Simulation summary

According to PBEsol, Li$_2$PrAlO$_4$ [I$\bar{4}$2m, #121] has an energy to lift an f electron into the empty bands, in the Hubbard-I limit of 5.4 eV.

At the HISS level, Sr$_2$As$_7$I [P2$_1$3, #198] shows a calculated band gap by HISS of 2.41 eV and a calculated excess of the least direct gap over the band gap by HISS of 0.03 eV.

At the r²SCAN level, ordered W$_{0.5}$Mo$_{0.5}$Pt$_2$(031) surface [Pmmm, #47] shows a work function of 5.14 eV.

According to r²SCAN, Ru2Ir3B3 [P-6m2] has an energy of formation of -0.22 eV/atom.

At the r²SCAN level, Cu4O3 [I41/amd] shows a density of 6.06 g/cm³, an energy above competing phases of 13 meV/atom and a cohesive energy of 4.09 eV/atom. Measurements on it find a density of 6.04 g/cm³ (paramelaconite, tetragonal).

According to r2SCAN+rVV10, the (010) facet of SnS (stannous sulfide) [Ama2, #40] has a surface energy of 0.24 J/m2.

At the HSE06 level, Ba$_4$Pd$_2$HfO$_8$ [Cmmm, #65] shows an energy of formation of -2.38 eV/atom.

According to r²SCAN, Ni20Al3B6 [Fm-3m] has a net moment of 0.00 μB/atom.

According to r²SCAN, W4Re [I4/m] has a density of 19.52 g/cm³, an energy above competing phases of 27 meV/atom, a cohesive energy of 7.86 eV/atom and a states at Fermi level of 0.65 per eV per atom.

At the PBEsol level, Zr$_2$Al$_5$Ge [Cmmm, #65] shows a volume of 17.1 Å³/atom.

According to r²SCAN, TiNiAl(211) surface [Imma, #74] has a surface energy of 1.99 J/m2.

According to r²SCAN, KGaTiO4 [I-4] has a shear modulus of 12 GPa and a Young's modulus of 34 GPa.

At the r²SCAN level, CuMgHgAlTe$_4$ [I$\bar{4}$, #82] shows a binding energy of a hydrogen-like donor of 13.6 meV, an orbital radius of a hydrogen-like donor of 44.6 Å and a static permittivity that screens a point charge of 11.9.

According to learned potential, on a structure that it relaxed and DFT didn't, ZrSiP(001) surface [P4/nmm, #129] (slab: large) has an adsorption energy of H by a learned potential, on a structure that it relaxed and DFT didn't of -0.63 eV, an adsorption energy of S by a learned potential, on a structure that it relaxed and DFT didn't of -0.78 eV and an adsorption energy of H less that of S by a learned potential, on a structure that it relaxed and DFT didn't of 0.15 eV.

According to r²SCAN, Sc$_4$ZrN$_4$ [R$\bar{3}$m, #166] has a net moment of 0.00 μB/atom.

According to r²SCAN, pyrite-type iridium(IV) oxide(100) surface has a work function of 5.51 eV.